DFT results

formula & symmetry & system & method & remark & result \\
\hline
Ga5P2As3 & Imm2 & -1% uniaxial strain along [010] & DFT-PBEsol & - & E$_{strain}$ 0.887 meV per atom; stress along the uniaxial loading direction (positive for tension) -1.235 GPa \\
Mo$_2$SeTe$_3$ & No. 156 & -2.25% biaxial strain in the (0001) plane & PET-OMAD-S+D3(BJ) (machine-learned potential) & - & E$_{strain}$ 13.04 meV per atom; average in-plane stress (σ$_{xx}$ + σ$_{yy}$)/2 (tensile > 0) -4.338 GPa \\
Cs$_2$YAgF$_6$ & No. 225 & +3% biaxial strain in the (110) plane & DFT (r2SCAN) & - & E$_{strain}$ 5.638 meV per atom; average in-plane stress (σ$_{xx}$ + σ$_{yy}$)/2 (tensile > 0) 1.487 GPa \\
Nb$_3$VO$_8$ & No. 65 & -3% uniaxial strain along [010] & SevenNet-0 (machine-learned potential) & not the ground state & E$_{strain}$ 7.628 meV per atom; stress along the uniaxial loading direction (positive for tension) -6.918 GPa \\
Ag$_4$CuInSn$_2$ & No. 6 & -2% biaxial strain in the (010) plane & DFT-PBE & doubtful & E$_{strain}$ 3.827 meV per atom \\
Pb$_2$BiTaO$_6$ & No. 148 & -2% uniaxial strain along [11-20] & MACE-MPA-0 (machine-learned potential) & - & E$_{strain}$ 1.446 meV per atom; stress along the uniaxial loading direction (positive for tension) -1.390 GPa \\
TaNbO$_5$ & No. 25 & +3.38% shear strain between [100] and [001] & DFT-PBEsol & - & E$_{strain}$ 2.821 meV per atom; shearing stress 1.935 GPa \\
Fe$_2$Pt$_3$ & No. 166 & -1% biaxial strain in the (0001) plane & SevenNet-0 (machine-learned potential) & - & E$_{strain}$ 6.464 meV per atom; average in-plane stress (σ$_{xx}$ + σ$_{yy}$)/2 (tensile > 0) -7.778 GPa \\
WMoO$_6$ & No. 4 & -3% biaxial strain in the (001) plane & DFT-PBEsol & - & E$_{strain}$ 8.235 meV per atom; average in-plane stress (σ$_{xx}$ + σ$_{yy}$)/2 (tensile > 0) -3.739 GPa \\
RuPdZnPb & P4mm & +1.6% biaxial strain in the (001) plane, other dimensions held & PET-MAD-S 1.6 (machine-learned potential) & - & E$_{strain}$ 7.176 meV per atom; average in-plane stress (σ$_{xx}$ + σ$_{yy}$)/2 (tensile > 0) 4.274 GPa \\
PbSi$_3$Ge$_4$ & No. 38 & +2.25% shear strain between [001] and [010] & DFT-PBE & - & E$_{strain}$ 1.515 meV per atom; shearing stress 0.896 GPa \\
C$_{2}$CaO$_{6}$Sr & Pmc2$_{1}$ & (001) plane strained biaxially by +0.75% & DFT-PBE & - & E$_{strain}$ 0.345 meV per atom; average in-plane stress (σ$_{xx}$ + σ$_{yy}$)/2 (tensile > 0) 0.762 GPa \\